Calculated properties

Compound	Space group	expt.	Method	Result
AlGe	Pbca	-	DFT (r2SCAN)	ρ 4.10 g/cm³; energy relative to the most stable decomposition products 58 meV/atom; cohesive energy (E_coh) 3.68 eV atom⁻¹
VNbTiO6	Pc	-	DFT (r2SCAN)	ρ 4.89 g/cm³; energy relative to the most stable decomposition products 7 meV/atom; cohesive energy (E_coh) 6.61 eV atom⁻¹
LiMg2SbP	Cmcm	-	DFT (LDA)	ρ 3.20 g/cm³; energy relative to the most stable decomposition products 82 meV/atom; density of states at the Fermi level 0.08 per eV per atom
Ti2La3Ge4N11	P4bm	-	DFT (r2SCAN)	ρ 5.36 g/cm³; energy relative to the most stable decomposition products 29 meV/atom; cohesive energy (E_coh) 5.47 eV atom⁻¹
Zn4W4Mo3N14	P-6m2	-	DFT (r2SCAN)	ρ 10.16 g/cm³; cohesive energy (E_coh) 5.27 eV atom⁻¹
Sr9Cd4Bi8Te	Pbam	-	r2SCAN+rVV10	ρ 6.66 g/cm³; energy relative to the most stable decomposition products 19 meV/atom; cohesive energy (E_coh) 3.05 eV atom⁻¹
α-lithium aluminum oxide	R-3m	density 3.401 g/cm³ (α)	DFT (r2SCAN)	ρ 3.42 g/cm³; energy relative to the most stable decomposition products -83 meV/atom; cohesive energy (E_coh) 5.68 eV atom⁻¹
AlCr4B4	Immm	-	DFT (r2SCAN)	ρ 5.80 g/cm³; energy relative to the most stable decomposition products -10 meV/atom; cohesive energy (E_coh) 5.12 eV atom⁻¹; density of states at the Fermi level 0.32 per eV per atom
SnAu2CdS4	Pmma	-	DFT (r2SCAN)	ρ 6.53 g/cm³; energy relative to the most stable decomposition products 35 meV/atom; cohesive energy (E_coh) 3.27 eV atom⁻¹
PbLiAt3	P3m1	-	r2SCAN+rVV10	ρ 6.80 g/cm³; energy relative to the most stable decomposition products 39 meV/atom
ordered Rb0.5Na0.5AlTe2	P4/mcc	-	r2SCAN+rVV10	ρ 4.49 g/cm³; energy relative to the most stable decomposition products 7 meV/atom; cohesive energy (E_coh) 3.32 eV atom⁻¹
Nb3Ta3Mg3O11	P3m1	-	DFT (r2SCAN)	ρ 7.52 g/cm³; energy relative to the most stable decomposition products 0 meV/atom; cohesive energy (E_coh) 6.66 eV atom⁻¹
Sn4As3Te	R-3m	-	rev-vdW-DF2	ρ 6.63 g/cm³; energy relative to the most stable decomposition products 29 meV/atom; density of states at the Fermi level 0.46 per eV per atom
Tm3S4	I4/mmm	-	r2SCAN+rVV10	ρ 6.83 g/cm³; energy relative to the most stable decomposition products 34 meV/atom; density of states at the Fermi level 0.21 per eV per atom
Nb2SeS	P-6m2	-	DFT (r2SCAN)	ρ 7.38 g/cm³; energy relative to the most stable decomposition products 170 meV/atom; cohesive energy (E_coh) 5.45 eV atom⁻¹; density of states at the Fermi level 0.70 per eV per atom
InS	Pnnm	density 5.18 g/cm³	DFT (r2SCAN)	ρ 4.90 g/cm³; energy relative to the most stable decomposition products -38 meV/atom